Computed values

When Y,F-codoped polar orthorhombic HfO₂ (Pca2₁) with Y on 6.25% of cation sites and F on 3.12% of anion sites (at zero stress, single quasirandom Hf₃₀Y₂O₆₂F₂ supercell without domain walls, tensor axes: 1 long axis, 3 along P (P = 0 in fluorite)) is calculated with HSE06 (remark: not checked against measurements), the d33 is -1.6 pm/V, the d31 is -3.9 pm/V, the d32 is -1.5 pm/V, the d15 is -3.7 pm/V, the d24 is 5.4 pm/V and the effective thin-film piezoelectric constant d33,f, clamped in plane, along c is -3.13 pm/V.

We ran r2SCAN on wurtzite-structure GaN containing 12.5 at.% strontium and 12.5 at.% tin relative to total cations (single-domain, fully relaxed Ga₃₆Sr₆Sn₆N₄₈ supercell, one special quasi-random structure) (remark: the same calculation in r2SCAN+rVV10 missed its lab check; the gap is narrow, which makes responses unsure) and found that its d33 is 4.0 pm/V, its d31 is -2.0 pm/V, its d15 is -4.3 pm/V and its effective thin-film piezoelectric constant d33,f, clamped in plane, along c is 2.61 pm/V.

When wurtzite GaN with Ca on 4.17% of the cation sites and Nb on 2.08% of the cation sites (stress-free, one quasi-random Ga45Ca2NbN48 cell, single domain) is calculated with PBEsol (remark: the same calculation in r2SCAN+rVV10 missed its lab check), the d33 is 3.5 pm/V, the d31 is -1.7 pm/V, the d15 is -3.5 pm/V and the effective thin-film piezoelectric constant d33,f, clamped in plane, along c is 2.47 pm/V.

When polar orthorhombic (Pca21) ZrO2 with La on 6.25% of the cation sites and compensating vacancies on 1.56% of the O sites (stress-free, one quasi-random Zr30La2O63 cell, single domain, axis 1 the long one and 3 along the polarization as counted from fluorite) is calculated with r2SCAN+rVV10 (remark: not checked against measurements), the d33 is -2.9 pm/V, the d31 is -2.5 pm/V, the d32 is -3.6 pm/V, the d15 is -3.8 pm/V, the d24 is 8.3 pm/V and the effective thin-film piezoelectric constant d33,f, clamped in plane, along c is -4.89 pm/V.

We ran PBEsol on Hf₀.₅Zr₀.₅O₂ (polar orthorhombic Pca2₁) doped with La on 12.5% of the cation sublattice and charge-balanced by vacancies on 3.12% of O sites (at zero stress, single quasirandom Hf₁₄Zr₁₄La₄O₆₂ supercell without domain walls, tensor axes: 1 long axis, 3 along P (P = 0 in fluorite)) (remark: not checked against measurements; functionals disagree widely) and found that its d33 is 0.5 pm/V and its effective thin-film piezoelectric constant d33,f, clamped in plane, along c is -1.66 pm/V.

We ran r2SCAN+rVV10 on polar orthorhombic HfO₂ (space group Pca2_1) with 3.12% of the cations replaced by Y and 3.12% by Nb (at zero stress, single quasirandom Hf₃₀YNbO₆₄ supercell without domain walls, tensor axes: 1 long axis, 3 along P (P = 0 in fluorite)) (remark: not checked against measurements) and found that its d33 is -2.1 pm/V, its d31 is -2.9 pm/V, its d32 is -1.9 pm/V, its d15 is -2.5 pm/V, its d24 is 6.9 pm/V and its effective thin-film piezoelectric constant d33,f, clamped in plane, along c is -3.57 pm/V.

We ran r2SCAN on wurtzite-structure GaN containing 12.5 at.% magnesium and 12.5 at.% titanium relative to total cations (single-domain, fully relaxed Ga₃₆Mg₆Ti₆N₄₈ supercell, one special quasi-random structure) (remark: the same calculation in r2SCAN+rVV10 missed its lab check) and found that its d33 is 4.7 pm/V, its d31 is -2.0 pm/V, its d15 is -2.5 pm/V and its effective thin-film piezoelectric constant d33,f, clamped in plane, along c is 3.35 pm/V.

When w-Al₀.₇₅Sc₀.₂₅N with 2.08% As on the anion sublattice (single-domain, fully relaxed Al₃₆Sc₁₂N₄₇As supercell, one special quasi-random structure) is calculated with r2SCAN+rVV10 (remark: this method missed its lab check), the d33 is 13.5 pm/V, the d31 is -5.0 pm/V, the d15 is -2.5 pm/V and the effective thin-film piezoelectric constant d33,f, clamped in plane, along c is 8.59 pm/V.

When wurtzite-structure GaN containing 12.5 at.% zinc and 12.5 at.% zirconium relative to total cations (single-domain, fully relaxed Ga₃₆Zn₆Zr₆N₄₈ supercell, one special quasi-random structure) is calculated with LDA (remark: the same calculation in r2SCAN+rVV10 missed its lab check), the d33 is 10.4 pm/V, the d31 is -4.2 pm/V, the d15 is -3.8 pm/V and the effective thin-film piezoelectric constant d33,f, clamped in plane, along c is 6.74 pm/V.

We ran r2SCAN+rVV10 on HfO₂ in its polar orthorhombic Pca2₁ form with Ce replacing 12.5% of the cations, the dopants placed on neighbouring sites (zero stress, Hf₂₈Ce₄O₆₄ supercell, single domain, axis 1 ∥ long axis, axis 3 ∥ P (fluorite reference)) (remark: not checked against measurements) and found that its d33 is -2.6 pm/V, its d31 is -2.4 pm/V, its d32 is -1.8 pm/V, its d15 is -1.9 pm/V, its d24 is 6.8 pm/V and its effective thin-film piezoelectric constant d33,f, clamped in plane, along c is -4.02 pm/V.

We ran LDA on the polar orthorhombic Pca21 phase of HfO₂ in which yttrium replaces 6.25% of the cations, filling consecutive cation planes normal to c one at a time, and 1.56% of the oxygen atoms are removed for charge balance (zero stress, Hf₃₀Y₂O₆₃ supercell, single domain, axis 1 ∥ long axis, axis 3 ∥ P (fluorite reference)) (remark: not checked against measurements) and found that its d33 is -2.7 pm/V, its d31 is -0.8 pm/V, its d32 is -2.3 pm/V, its d15 is -1.0 pm/V, its d24 is 7.7 pm/V and its effective thin-film piezoelectric constant d33,f, clamped in plane, along c is -3.72 pm/V.

We ran r2SCAN on wurtzite-structure AlN containing 4.17 at.% zinc and 2.08 at.% vanadium relative to total cations (single-domain, fully relaxed Al₄₅Zn₂VN₄₈ supercell, one special quasi-random structure) (remark: the same calculation in r2SCAN+rVV10 missed its lab check) and found that its d33 is 5.1 pm/V, its d31 is -2.1 pm/V, its d15 is -2.4 pm/V and its effective thin-film piezoelectric constant d33,f, clamped in plane, along c is 3.94 pm/V.

When polar orthorhombic HfO₂ (space group Pca2_1) with 6.25% of the cations replaced by Mg and 12.5% by Ta (at zero stress, single quasirandom Hf₂₆Ta₄Mg₂O₆₄ supercell without domain walls, tensor axes: 1 long axis, 3 along P (P = 0 in fluorite)) is calculated with r2SCAN+rVV10 (remark: not checked against measurements), the d33 is -2.1 pm/V, the d31 is -4.2 pm/V, the d32 is -1.7 pm/V, the d15 is -3.1 pm/V, the d24 is 6.6 pm/V and the effective thin-film piezoelectric constant d33,f, clamped in plane, along c is -3.73 pm/V.

We ran PBEsol on charge-compensated wurtzite Ga₀.₇₅Sc₀.₂₅N with 4.17% of the cation sites and 4.17% of the N sites vacant (single-domain, fully relaxed Ga₃₄Sc₁₂N₄₆ supercell, one special quasi-random structure) (remark: the same calculation in r2SCAN+rVV10 missed its lab check) and found that its d33 is 6.5 pm/V, its d31 is -4.2 pm/V, its d15 is -8.2 pm/V and its effective thin-film piezoelectric constant d33,f, clamped in plane, along c is 3.49 pm/V.

When w-Al₀.₇₅Sc₀.₂₅N with Mg at 6.25% of the metal sites and charge-balancing vacancies at 2.08% of the N sites (single-domain, fully relaxed Al₃₃Sc₁₂Mg₃N₄₇ supercell, one special quasi-random structure) is calculated with LDA (remark: the same calculation in r2SCAN+rVV10 missed its lab check), the d33 is 24.4 pm/V, the d31 is -8.6 pm/V, the d15 is -3.0 pm/V and the effective thin-film piezoelectric constant d33,f, clamped in plane, along c is 13.45 pm/V.

When polar orthorhombic ZrO₂ (space group Pca2_1) with 6.25% of the cations replaced by La and 6.25% by Nb (at zero stress, single quasirandom Zr₂₈La₂Nb₂O₆₄ supercell without domain walls, tensor axes: 1 long axis, 3 along P (P = 0 in fluorite)) is calculated with r2SCAN (remark: not checked against measurements), the d33 is -2.7 pm/V, the d31 is -6.6 pm/V, the d32 is -2.5 pm/V, the d15 is -5.0 pm/V, the d24 is 10.2 pm/V and the effective thin-film piezoelectric constant d33,f, clamped in plane, along c is -5.20 pm/V.